compound  space group  system  functional  remark  result
monoclinic ZrO2  P21/c  vacancy of O, on the O site with 3 Zr neighbours at a mean 2.09 Å, net spin 0 μB at charge +2 and 1 μB at charge +1  hybrid DFT (HSE06)  such energies were too low in their lab check  vertical emission energy if radiative (electron capture at charge +2) 0.49 eV; vertical photoionization energy (electron release from charge +1) 2.74 eV
HfO2  Pca21  Y on Hf's site, net spin 2 μB at charge +1 and 1 μB at charge 0  hybrid DFT (HSE06)  the same atoms are lower as another defect; such energies were too low in their lab check  vertical emission energy if radiative (electron capture at charge +1) 4.24 eV; vertical photoionization energy (hole release from charge +1) 1.85 eV
c-In₂O₃  -  lithium-for-indium substitution, In site with O coordination number 6 and average bond distance 2.19 Å, supercell moment 1 μB for charge +1, 0 μB for charge 0  hybrid DFT (HSE06)  the same atoms are lower as another defect; such energies were too low in their lab check  vertical emission energy if radiative (electron capture at charge +1) 0.88 eV; vertical photoionization energy (electron release from charge 0) 2.58 eV
wurtzite GaN  P63mc  Na on Ga's site, net spin 2 μB at charge 0 and 1 μB at charge -1  HISS  such values missed their lab check  vertical emission energy if radiative (electron capture at charge 0) 2.07 eV; vertical photoionization energy (electron release from charge -1) 3.49 eV; vertical emission energy if radiative (hole capture at charge -1) 0.57 eV; vertical photoionization energy (hole release from charge 0) 1.99 eV
diamond-cubic Ge  -  nitrogen on a lattice site, total magnetic moment 0 μB for q = +1 and 1 μB for q = 0  HISS  such values missed their lab check  vertical emission energy if radiative (electron capture at charge +1) 0.48 eV; vertical photoionization energy (electron release from charge 0) 0.55 eV; vertical emission energy if radiative (hole capture at charge 0) 0.51 eV; vertical photoionization energy (hole release from charge +1) 0.58 eV
HfZrO₄  Pc  tungsten-for-hafnium substitution, total magnetic moment 1 μB for q = -5 and 0 μB for q = -6  DFT (r2SCAN)  one charge is never the lowest (negative U); the same atoms are lower as another defect; an unsure charge correction; one charge would lose its carrier to a band; the host also self-traps holes; such energies were too low in their lab check  vertical emission energy if radiative (hole capture at charge -6) 3.70 eV
zinc-blende InP  -  lithium-for-indium substitution, total magnetic moment 1 μB for q = -1 and 0 μB for q = -2  DD-r²SCAN  such values missed their lab check  vertical emission energy if radiative (electron capture at charge -1) 0.91 eV; vertical photoionization energy (hole release from charge -1) 0.57 eV
alpha-quartz SiO₂  P3₂21  arsenic–vacancy defect pair (As_Si–V_O), total magnetic moment 0 μB for q = +1 and 1 μB for q = 0, metastable configuration at q = +1  hybrid DFT (HSE06)  such energies were too low in their lab check  vertical emission energy if radiative (electron capture at charge +1) 1.29 eV; vertical photoionization energy (electron release from charge 0) 5.13 eV; vertical emission energy if radiative (hole capture at charge 0) 2.69 eV; vertical photoionization energy (hole release from charge +1) 6.53 eV